Calculated properties

r²SCAN run on Li4Pt9H27 (P4/mmm, tetragonal) finished: Bader charge on H = -0.13 e